At the r2SCAN meta-GGA level, a film, in (111) orientation, of Cr (about 7 Å thick, with Mo for the outermost Cr) shows a work function φ of 3.57 eV.
At the r2SCAN meta-GGA level, the CoNiGeSi (010) surface in Pmc2_1, No. 26 (11.8 Å film) shows a work function φ of 4.29 eV.
At the DFT (PBEsol) level, the HfZrTiN3 (11-20) surface in P3m1, No. 156 (6.3 Å film) shows a work function φ of 3.19 eV.
At the r2SCAN+rVV10 level, the (11-20) surface of TaWC in P3m1 (4.6 Å film) shows a work function φ of 3.85 eV.